* hexagonal Mg₂PBr (space group P6̄m2), sheared by +1.5% between the [11̄00] and [112̄0] axes: GLLB-SC effective mass of electrons 0.33 m₀